crystal; space group; case; functional; remark; formation energy from the elements [eV per atom]
GeNi2PdPtSi3; No. 6; -; DFT (PBEsol); -; -0.58
ordered Cd0.25Hg0.75Te; No. 38; -; MS-PBEl; -; -0.24
Au6BiSb3Sn2; No. 38; -; hybrid DFT (HSE06); -; -0.02
ordered Al0.2In0.2Ga0.6P; No. 8; -; hybrid DFT (HSE06); -; -0.51
As2La3S; No. 71; -; DFT (r2SCAN); -; -2.08
IrRh3; No. 47; -; DFT (PBEsol); -; -0.01
RhCu3Al6; P3m1; -; DFT (r2SCAN); -; -0.45
ordered Sn0.5GeSi1.5C; No. 6; -; DFT (r2SCAN); -; 0.65
Al3IrRh2; No. 123; -; DFT (LDA); doubtful: it includes the strain energy of another functional's geometry; -1.06
O9Si2SnZn3; No. 5; -; hybrid DFT (HSE06); -; -2.02
AuS2Sb2; No. 11; two-dimensional (2D) nanosheet, 1-layer slab; MS-B86bl; doubtful: it includes the strain energy of another functional's geometry; -0.03
LaCoBC; P4/nmm; -; PET-OMat-S (machine-learned potential); -; -0.23